crystal	symmetry	system	method	remark	result
In2Ga3AlAs6	P3m1	-	sX-LDA	-	calculated E_gap 0.6 eV
NaGaSi	P4/nmm	-	PET-OMAD-S (machine-learned potential)	without LO-TO splitting	highest phonon wavenumber at q = 0 (without LO–TO splitting) 292 1/cm
orthorhombic Ti2AgAl3	Cmmm	(010) biaxial strain, ε_∥ = +1.5%, ε_⊥ = 0	HSE06	without LO-TO splitting	highest phonon wavenumber at q = 0 (without LO–TO splitting) 319 1/cm
tetragonal GeSi4C4Sn	I-4	uniaxial strain ∥ [001]: -0.75%	PBEsol	-	volume per atom 13 Å^3/atom